r²SCAN predicts that RhCd2 [P4/mmm] has a density of 8.76 g/cm3, a ΔE vs. competing phases of -65 meV/atom and a density of states at the Fermi energy of 0.30 per eV per atom.